Simulation summary

bare Al(111) substrate, ordered monolayer of the carboxylic acid C19H38O2 (R-COOH → RCOO* + ½ H2, R = octadecyl), coverage 3.63 molecules nm⁻², 1 per surface cell; rev-vdW-DF2 (remark: this kind of calculation missed its lab check); coating thickness t (highest atom of the surface before coating to highest atom of the monolayer, H ignored) 18.0 Å
Ruddlesden-Popper Ba4Hf3O10, (001) film at 0% biaxial strain, space group I4/mmm; GGA-PBEsol (remark: not checked against measurements; its symmetry isn't settled); ΔE_strain relative to the unstrained structure 0.0 meV per formula unit; average biaxial stress (+ tensile, − compressive) 0.0 GPa
the aqueous oxidation of the Ge-Si bond of GeH2(SiH3)-SiH3 (a cluster model of SiGe) by H2O2, 6 further explicit waters, etchant at 1 mol/L, an alternative to the lowest path found, one-step oxidation; PBE0-D3(BJ)/SMD//B3LYP-D4 (remark: this method missed its lab check; ωB97M-V's barriers for Ge and SiGe are far above those from measured etch rates); ΔG‡ at 25 °C (maximum rise in G from the reactants or any prior minimum) 111.3 kJ/mol
α-Al₂O₃ (space group R3̄c), Cr replacing Al (Cr_Al), charge +2, spin 1/2, about C1 symmetry, nucleus: Al with 6 O at 1.84 to 1.95 Å, 3.3 Å from the atom with the most spin; r2SCAN on HSE06 geometries (remark: the isotropic part lacks core polarization); a_iso(²⁷Al) 9.39 MHz; ²⁷Al anisotropic hyperfine constant b (A∥ = a + 2b) 1.32 MHz
non-crystalline In-Ga oxide of metal composition In:Ga = 1:1, Ga atom (bonded to 4 O; 2.28 Å from the defect) at interstitial H (charge +1; as a hydroxyl; nearest metals Ga at 2.3 Å, Ga at 2.5 Å, In at 2.7 Å, In at 2.8 Å and Ga at 3.3 Å); LAK on r2SCAN geometries (remark: such values missed their lab check; a learned potential made the glass; includes a lasting rearrangement of the glass); ⁷¹Ga quadrupole coupling C_Q (eQV_zz/h) -19.4 MHz
Si(100)-(2×1), with one H on each dimer atom, reaction Si-H* + Zr(MeCp)2Me(OMe) → Si-Zr(MeCp)2(OMe)* + CH4 (ligand exchange on a hydrogen-ended surface), 1.18 nm² cell; r2SCAN+rVV10 (remark: crowded by its periodic images); TS bond length of the new H-C bond 1.43 Å; TS bond length of the new Zr-Si bond 3.45 Å; TS bond length of the scissile Si-H bond 1.85 Å; TS bond length of the scissile Zr-C bond 2.52 Å; lower bound on the magnitude of the unstable-mode frequency at the transition state 1056 cm⁻¹
titanium substituting for Al at the Σ3 (112)[11̄0] symmetric tilt grain boundary in L1₂ Al₃Sc, 0.61 solutes per nm² of boundary; r²SCAN (remark: not checked against measurements); E_seg (best site, relative to the matching site in bulk Al₃Sc, negative if bound) -1.25 eV
non-crystalline Ga-Zn oxide of metal composition Ga:Zn = 1:2, Ga atom (bonded to 4 O at 1.83 to 1.95 Å), defect-free, melt-quenched sample 7; LAK on r2SCAN geometries (remark: such values missed their lab check; a learned potential made the glass; the sign means little, as η is near 1); ⁷¹Ga quadrupole coupling C_Q (eQV_zz/h) -12.4 MHz
(1̄11)-oriented monoclinic HfO₂ after surface hydroxylation (2.3 × 10¹⁴ terminal and 2.3 × 10¹⁴ bridging OH groups/cm²), surface Hf atom (bonded to 6 O, and to Cl of the adsorbate; 1.8 Å below the adsorbate-free surface's top heavy atom) beside intact adsorbed SiMe2Cl2, areal coverage of 0.76 per square nanometer; r2SCAN on r2SCAN+rVV10 geometries (remark: partly dissociated, with a bond stretched by over 18%; at best metastable, as a reacted form is lower); Q_Bader of Hf (ground state) 2.65 e; Bader atomic charge q(Hf) in the core-hole final state, hole charge counted 2.77 e
free-standing Hf₀.₅Zr₀.₅O₂ slab (parent phase: antipolar orthorhombic Pbca, orientation: (010), cation layers: 6), hkl for a 10.0 × 5.2 × 5.1 Å cell, Hf/Zr planes alternating, 2 × (O → NH) per face per 51 Å²; r2SCAN+rVV10 (remark: not checked against measurements; the bare film is only metastable; sensitive to the arrangement of H); IP − IP_bare (each from the bulk valence band edge and averaged over both faces) -0.85 eV
SnO2 (P42/mnm) with Se on 4.17% of the Sn sites (1.1×10²¹ cm⁻³), periodic array of neutral dopants, at the undoped r2SCAN lattice, no spin-orbit coupling; LAK on r2SCAN geometries (remark: not checked against measurements; the conduction band edge is ill-defined); shift with doping of the lowest-lying state of the split conduction band minimum (CBM) -1.757 eV; lowest-sublevel spectral weight of the split conduction band minimum (CBM) 25 %; energy of the second-lowest split conduction-band-edge level in the doped crystal relative to the undoped edge 0.451 eV; Bloch spectral weight of the next-to-lowest level of the split CB edge 72 %
α-cristobalite SiO2(101) with 4.9 single silanols per nm², reaction O-SiH3* + iPrOH → O-SiH2(OiPr)* + H2 (co-reactant's ligand exchange; following O-H* + SiH3(NiPr2) → O-SiH3* + HNiPr2; the grafted Si is bonded to one O of the surface), 1.63 nm² cell; HSE06-D3(BJ)//r2SCAN+rVV10; E_LUMO − E_vac of the slab after reaction, with any gaseous byproduct removed -1.02 eV